## Al3SiCN3 (space group Pm)
AM05 results
calculated band gap: 3.5 eV